Calculated properties

initially bare Cu(111), then modified (added H: 18.2 per nm²), recoil ejection of Cu from the surface, kick along the outward normal to the Cu atom, which has 9 Cu-Cu and 3 Cu-H bonds to the surface and lies 0.85 Å below the highest atom, 0.66 nm² cell at 0 K, one trajectory after a recoil of 5.688 eV / r2SCAN molecular dynamics / maximum restoring force F_max on Cu: 2.51 eV/Å / height of the Cu atom above its initial position when the force peaks: 2.42 Å / zenith angle of the direction of travel as the ejected Cu clears the surface: 0 degrees / parallel kinetic energy E_∥ of Cu on clearing the surface: 0.00 eV / slab kinetic energy as the Cu atom clears the surface: 0.18 eV / greatest atomic displacement in the substrate at the instant the recoiling Cu escapes: 0.20 Å